lacunar spinel Mo4GaS8 (space group F-43m) by DFT-PBEsol -> net magnetic moment 0.08 μB/atom
TiNa3Cl6 (space group P21/c) by DFT-PBE -> theoretical band gap 0.12 eV